Calculated properties

Within DFT (r2SCAN), cubic cadmium telluride [F-43m] ((100) biaxial tension, equal in-plane strains, zero out-of-plane normal stress) is found to have a Cd-Te bond length (most elongated bond) under a biaxial strain of 10% of 2.903 angstrom, a Cd-Te bond length (most elongated bond) under a biaxial strain of 12% of 2.918 angstrom, a Cd-Te bond length (most elongated bond) under a biaxial strain of 14% of 2.936 angstrom, a Cd-Te bond length (most elongated bond) under a biaxial strain of 16% of 2.957 angstrom and a Cd-Te bond length (most elongated bond) under a biaxial strain of 18% of 2.982 angstrom.